## wurtzite GaN with Ca on 16.7% of the cation sites and Zr on 16.7% of the cation sites, (0001) film at +2% biaxial strain, one quasi-random Ga32Ca8Zr8N48 cell, uniform polarization reversal through the layered hexagonal structure
r2SCAN+rVV10 results
remark: not checked against measurements
ferroelectric switching barrier: 244.1 meV per formula unit
energy difference between the reversed and initial states at fixed dopant positions: -3.6 meV per formula unit
spontaneous polarization P_s (half the switched charge along c): 102.7 μC/cm2

## wurtzite-type ZnO with beryllium substituted on 25% of the cation sites, ε = -2% (biaxial), (0001) film, Zn₃₆Be₁₂O₄₈ SQS supercell, collective wurtzite-to-wurtzite inversion via the layered-hexagonal geometry
HSE06 on r2SCAN+rVV10 geometries results
remark: not checked against measurements
ferroelectric switching barrier: 264.1 meV per formula unit

## polar orthorhombic HfO₂ (space group 29) with cation-site In at 6.25% and compensating O vacancies on 1.56% of the O sublattice, (001) thin film, -2% epitaxial strain, one Hf₃₀In₂O₆₃ SQS supercell, lowest unconstrained path found for ferroelectric switching of 32 f.u.
r2SCAN+rVV10 results
remark: not checked against measurements
ferroelectric switching barrier: 37.0 meV per formula unit

## polar orthorhombic (Pca21) HfO2 with Ti on 6.25% of the cation sites, (001) film at +1% biaxial strain, one quasi-random Hf30Ti2O64 cell, uniform polarization reversal with oxygen crossing the cation planes, through Pbcm
r2SCAN results
remark: not checked against measurements
ferroelectric switching barrier: 178.1 meV per formula unit
energy difference between the reversed and initial states at fixed dopant positions: 0.1 meV per formula unit
spontaneous polarization P_s (half the switched charge along c): 73.7 μC/cm2